Calculated properties

(100) Ga3NAsSb surface in Imm2, no. 44, 11.2 Å film; DFT-PBEsol; surface formation energy: 0.33 J/m²
(10-11) ZnIr2Sn2 surface in P-3m1, no. 164, 12.4 Å film; PET-MAD-S 1.6 (machine-learned potential); surface formation energy: 1.22 J/m²
(100) Mg3ZnIn surface in C2/m, no. 12, 10.0 Å film; SCAN+rVV10 (remark: doubtful: it includes the strain energy of another functional's geometry); surface formation energy: 0.76 J/m²
(010) YAlN2 surface in Pna2_1, no. 33, 3.5 Å film; sX-LDA (remark: doubtful: it includes the strain energy of another functional's geometry); surface formation energy: 1.48 J/m²
(100) Fe3Al surface in I4/mmm, no. 139, 4.0 Å film; DFT-HSE06 (remark: doubtful: it includes the strain energy of another functional's geometry); surface formation energy: 1.91 J/m²
(11-20) Li2MgZnN2 surface in R3m, no. 160, 3.5 Å film; r²SCAN+D4; surface formation energy: 1.19 J/m²
(010) Ti4TaRu surface in C2/m, no. 12, 8.9 Å film; DFT-HSE06 (remark: doubtful: it includes the strain energy of another functional's geometry); surface formation energy: 2.27 J/m²
V2Au3 in P4/nmm, (110) surface, 7.0 Å film; DFT-PBEsol (remark: not the ground state; doubtful); surface formation energy: 1.49 J/m²
(100) CdZn4S2Se3 surface in Imm2, no. 44, 7.9 Å film; DFT-PBEsol; surface formation energy: 0.41 J/m²
Ag2CuSnTe4 in I-42m, (100) surface, 9.2 Å film; DFT-r2SCAN; surface formation energy: 0.47 J/m²
(101) PdNi2Al3 surface in P4/mmm, no. 123, 5.5 Å film; DFT-PBEsol; surface formation energy: 2.14 J/m²
(010) LaY5As6 surface in C2/m, no. 12, 6.2 Å film; DFT-HSE06 (remark: doubtful: it includes the strain energy of another functional's geometry); surface formation energy: 1.55 J/m²
(10-10) La3Pt2CuIn3 surface in P-62m, no. 189, 13.3 Å film; SevenNet-l3i5 (machine-learned potential); surface formation energy: 0.75 J/m²
(100) Ti5ZnSb2 surface in I4/mcm, no. 140, 10.4 Å film; DFT-HSE06 (remark: doubtful: it includes the strain energy of another functional's geometry); surface formation energy: 1.65 J/m²
(11-20) CuPbF6 surface in R-3, no. 148, 10.8 Å film; DFT-r2SCAN; surface formation energy: 0.56 J/m²
(110) Rb2TcBr2I4 surface in C2/m, no. 12, 12.3 Å film; DFT-r2SCAN; surface formation energy: 0.08 J/m²